Simulation summary

Crystal  Space group  Theory  Remark  Energy of mixing from Te and Se in the Pm-3m structure [meV/atom]
Se5 Te3  #221  PBE+D3  doubtful: the cell and its end members may not have kept one structure  8.878